Computed values

Task: estimate the r²SCAN+rVV10 result for a surface N atom (bonded to 2 H and Si, and to Al of the adsorbate; donating 2 H bonds to N; 0.1 Å below the adsorbate-free surface's top heavy atom) beside intact adsorbed AlCl3 on β-Si3N4(0001) with 6.0 NH2 and 6.0 NH per nm² (coverage 0.67 per nm²).
Answer: shortest N-H bond distance 1.03 Å, longest N-H bond distance 1.04 Å, N–Si bond length 1.80 Å, N–Al(ads) bond length 1.92 Å and d_min(H···N) as H-bond donor 1.83 Å